DFT results

Q: What does r2SCAN meta-GGA give for FeCr2Se4 (C2/m) (remark: the magnetic order is undecided)?
A: The magnetic moment is 0.0 μB/atom.

Q: What does GGA-PBEsol give for lanthanum fluoride (LaF3) (P63/mmc)?
A: The magnetic moment is 0.0 μB/atom.

Task: estimate the r2SCAN+rVV10 result for RbBr2Cl (R3m).
Answer: magnetic moment 0.0 μB/atom

Q: What does r2SCAN+rVV10 give for USnTe (P4/nmm)?
A: The magnetic moment is 0.0 μB/atom.